DFT results

We ran DFT-PBEsol on $\mathrm{Mg_{In}}$ in rhombohedral silver indium diselenide [R$\bar{3}$m, rhombohedral] (1/7 substitution) and found that its calculated ε(lowest unoccupied) − ε(highest occupied) is 0.000 eV.
When $\mathrm{Re_{Y}}$ in rock salt yttrium mononitride (1/16 substitution) is calculated with BEEF-vdW (remark: doubtful: the cell's symmetry or starting geometry may have kept it from a lower structure), the calculated ε(lowest unoccupied) − ε(highest occupied) is 0.000 eV.
We ran DFT-HSE06 on $\mathrm{Ir_{Pd}}$ (6-fold site) in trigonal Pd$_{2}$TlSe$_{3}$ [P$\bar{3}$m1, trigonal] (1/12 substitution) and found that its calculated ε(lowest unoccupied) − ε(highest occupied) is 0.000 eV.
We ran DFT-HSE06 on Te substituting for Br (site 2 of 2) in FeZrBr6 [C2/m] (1 in 24) and found that its calculated ε(lowest unoccupied) − ε(highest occupied) is 1.043 eV and its total spin magnetic moment of the cell is 1 μ_B.